Calculations on CuZrHf2 in P4/mmm, tetragonal with r2SCAN yield an atomic volume of 20 Å^3/atom.
With AFQMC, we obtain for chalcopyrite BeSiN2 in I-42d an E_coh of 5.898 eV per atom.
Calculations on La6IrO12 in R-3 with PBEsol yield an E_f of -2.9 eV per atom.
Calculations on ZnBeCaTe3 in P3m1, trigonal with LDA yield a hole effective mass (harmonic mean over directions) of 0.445 mₑ.